[transition-state theory on rev-vdW-DF2//r2SCAN+rVV10] amorphous Al2O3 film surface with an areal OH density of 7.2/nm², H2O adsorbed on a full inhibitor layer of ethanol (bound by EtOH + OH* → C2H5O* + H2O; 5.4 per nm²), A = 1.11 nm², P = 10 Pa (remark: r2SCAN+rVV10 missed its lab check on layers' densities and losses; one patch of a glass that a learned potential made; the reference surface relaxed to a lower form; the slab has a lower form): log10 θ_eq of the intact molecule at 250 °C, neglecting reactions = -5.1
[HSE06 on r2SCAN geometries] amorphous indium gallium zinc oxide with an atomic ratio of In:Ga:Zn = 1:3:6, Zn atom (bonded to 4 O; 3.15 Å from the defect) at an O vacancy (charge +2; the missing O was bonded to 1 In and 2 Zn; nearest metals In at 2.3 Å, Zn at 2.6 Å, Zn at 2.9 Å, Zn at 2.9 Å and Zn at 3.1 Å) (remark: such values missed their lab check; a learned potential made the glass): C_Q(⁶⁷Zn) = 19.5 MHz
[harmonic transition-state theory on rev-vdW-DF2] Si(CH3)2(OH)(a) → Si(CH3)2(a) + OH(a) on the tungsten (110) surface (remark: this method missed its lab check on barriers): log10 of the forward rate constant in s⁻¹ at 200 °C = 6.7, log10 of the forward rate constant in s⁻¹ at 300 °C = 7.9, log10 of the forward rate constant in s⁻¹ at 400 °C = 8.7, log10 k_b (s⁻¹ per site, unit coverages) at 300 °C = 6.3
[scalar-relativistic r2SCAN] isolated neutral S–Tc diatomic system, different orbitals for different spins, lowest state found: ⟨S^2⟩ at 1.2 Å separation = 0.76, ⟨S^2⟩ at 1.3 Å separation = 0.75, ⟨S^2⟩ at 1.4 Å separation = 0.75, ⟨S^2⟩ at 1.5 Å separation = 0.76, ⟨S^2⟩ at 1.6 Å separation = 8.76, ⟨S^2⟩ at 1.8 Å separation = 8.76
[r2SCAN on r2SCAN+rVV10 geometries] borophosphosilicate glass with three B and two P to 14 Si (modelled as Si28B6P4O75), one HCl molecule, at one cell's lowest site, centred 2.84 Å from the nearest atom of the undisturbed glass, closest contact H to O 1.65 Å (remark: not checked against measurements; the glass is a bond-switching model; for the intact gas, which may also react with the glass): dissolution energy (referenced to the free gas, negative if favorable) = -0.30 eV
[r2SCAN + a Boltzmann size-effect model] Pt5Ca (space group P6/mmm), monocrystalline with (0001) top facet, current flow in the plane of that facet and normal to [11-20], zero surface specularity (remark: not checked against measurements; its bulk resistivity comes from a calculation that missed its lab check): film resistivity ρ at t = 5 nm, T = 295 K = 29.2 uOhm cm, film resistivity ρ at t = 10 nm, T = 295 K = 25.0 uOhm cm, film resistivity ρ at t = 20 nm, T = 295 K = 22.7 uOhm cm
[r²SCAN] amorphous indium gallium zinc oxide with an atomic ratio of In:Ga:Zn = 5:1:6, Zn atom (bonded to 5 O; 3.93 Å from the defect) at an O vacancy (charge 0; the missing O was bonded to 2 In and 2 Zn; nearest metals In at 1.6 Å, Zn at 1.8 Å, Zn at 2.1 Å, In at 2.3 Å and Ga at 3.7 Å) (remark: such values missed their lab check; a learned potential made the glass): C_Q(⁶⁷Zn) = -24.6 MHz, EFG asymmetry parameter η = 0.63
[HSE06] interstitial H near the interface of SiO2 with the polar 4H-SiC faces, (0001) and (000-1), 0.6 Å into the amorphous SiO2 from interface 1, the Si face, (0001), of 4H-SiC against SiO2, bonded to 1 Si at charge +1, bonded to 1 Si at charge -1 (remark: one site in one model; this method missed its lab check; includes rebonding): E_vert(0 → -1) − E_V in 4H-SiC = 3.09 eV, ionic relaxation energy in charge state -1 after a vertical transition from charge state 0 = 0.84 eV, E_vert(-1 → 0) − E_V in 4H-SiC = 0.70 eV, ionic relaxation energy in charge state 0 after a vertical transition from charge state -1 = 1.55 eV, configuration-coordinate difference ΔQ between the 0 and -1 charge states = 3.2 amu^½ Å
[PBE0-D3(BJ)//ωB97X-D3(BJ)] gaseous TeO2Cl2, name: dichlorodioxotellurium (remark: this method's mean absolute error is over its lab check's limit): electron affinity E(optimized neutral) − E(optimized anion) = 3.52 eV
[HSE06 (relaxed in HSE06)] V_O defect in amorphous In-Ga-Zn oxide, In/Ga/Zn = 2/3/1, independent structural model 1 with 174 atoms (remark: a learned potential made the glass; not checked against measurements; the RPA puts such levels lower in energy): E_C − ε(+2/0) with each charge state at its lowest-energy site = -0.19 eV
[B2GP-PLYP-D3(BJ)//ωB97X-D3(BJ)] electron-attachment-induced cleavage of vapor-phase BOBr into neutral BO and the atomic bromine anion (remark: not checked against measurements): thermodynamic energy threshold E_thr at 0 K = 1.11 eV
[PBEsol + transition-state theory with r2SCAN vibrations] the Si adatom on Ir/Si-terminated MnP-type IrSi(010), ideal cut (remark: the same calculation in r2SCAN missed its lab check on pure metals' adatoms; the perfect crystal would probably distort at 0 K; this ideal face wouldn't be stable in equilibrium; the crystal distorts easily, so it may depend on the cell): log10 of the surface-defect hopping diffusivity in cm²/s at 300 °C, parallel to [100] = -10.5
[r2SCAN+rVV10] B on S's site in free-standing monolayer 2H-WS2: stable charge state at midgap Fermi level = -1 e
[ωB97M-V//ωB97X-D3(BJ)] gas-phase dissociation dioxane → C4H7O2 (SMILES [CH]1COCCO1) + H, parent molecule: 1,4-dioxane (remark: not checked against measurements): bond strength (BDE, 0 K) = 4.08 eV
[r2SCAN-D4//ωB97X-D3(BJ)] gas-phase dissociative ionization e⁻ + AlMe2Et → AlMeEt + CH3⁺ + 2 e⁻ (remark: not checked against measurements): thermodynamic energy threshold E_thr at 0 K = 13.39 eV
[r2SCAN+rVV10] Os lattice-matched in-plane to an Mo(100) substrate, 1 ML film (remark: the slab's magnetism may be an artefact): electronic work function (EWF) = 4.63 eV, shortest interfacial bond length to substrate Mo = 2.54 Å, Bader charge q per atom, first atomic layer = -0.72 e, size of the outermost atomic layer's Hirshfeld spin moment, per atom = 0.01 μ_B, d-band center of the top layer relative to the Fermi level = -1.62 eV
[ωB97M-V//ωB97X-D3(BJ)] gas-phase ion-pair formation e⁻ + SnH3(tBu) → SnH3⁻ + tBu⁺ + e⁻ (remark: not checked against measurements): thermodynamic energy threshold E_thr at 0 K = 7.24 eV
[PBEsol] polar orthorhombic (Pca21) Hf0.5Zr0.5O2 with Ga on 6.25% of the cation sites, Sc on 6.25% of the cation sites and compensating vacancies on 3.12% of the O sites, stress-free, one quasi-random Hf14Zr14Ga2Sc2O62 cell (remark: not checked against measurements; a more distorted form of the stress-free polar phase is lower): mean high-frequency relative permittivity = 5.20
[rev-vdW-DF2] CCOH/Ir(211) adsorption system (remark: this method missed its lab check): ΔE_form with CH4, H2O and H2 gases as the energy reference = 1.98 eV
[PBEsol on r2SCAN geometries] interstitial Mo in amorphous Ru70Ta30, geometry-optimized from the largest cavities, site average (remark: not checked against measurements; a learned potential made the glass; a lower path may be missing): solution energy at the saddle point of the lowest-barrier hop, relative to bulk Mo = 2.23 eV
[rev-vdW-DF2] the reaction MoO2Br2* + Zn* → MoO2Br* + ZnBr* on Mo(110) precovered with 14.3 Zn per nm², 1.12 nm² cell (remark: this method missed its lab check on clean surfaces' barriers; the barrier may be too low, as DFT didn't follow the whole path; DFT didn't follow the whole path): E_a relative to separately adsorbed reactants = 0.38 eV
[r2SCAN ΔSCF] a-InGaZnO4 (cooling rate 270 K/ps), Ga atom (with a share of the trapped electrons; neighbours O at 1.84, 1.97 and 1.98 Å; nearest metal In at 2.93 Å; 1.61 Å from the defect) at an O vacancy (charge 0; the missing O was bonded to 1 In, 1 Ga and 1 Zn; nearest metals Ga at 1.6 Å, In at 2.4 Å, Zn at 2.5 Å, Zn at 2.8 Å and In at 3.0 Å) (remark: not checked against measurements; a learned potential made the glass; it may ionize in a larger cell): Ga 2p XPS binding energy shift vs. the mean over Ga atoms in the defect-free film = -0.88 eV
[HSE06 on r2SCAN geometries] amorphous indium gallium zinc oxide with an atomic ratio of In:Ga:Zn = 1:4:1, In atom (bonded to 6 O at 2.07 to 2.33 Å), quenched sample no. 1, free of defects (remark: such values missed their lab check, which had only other elements; a learned potential made the glass): ¹¹⁵In NMR quadrupolar coupling parameter C_Q = 220 MHz
[r²SCAN] Σ61 (650)[001] symmetric tilt grain boundary in diamond-cubic Si (remark: may depend on the cell's size): minimum Si-Si distance = 2.28 Å